DFT results

Q: What does r2SCAN give for KRuF6 (R-3m)?
A: The calculated least direct gap is 3.30 eV.

Task: estimate the r2SCAN result for triclinic Mo₄K₂O₁₃.
Answer: calculated least direct gap 3.53 eV